1. FeBiSr2O6 [R3]: r²SCAN+U formation energy -2.05 eV per atom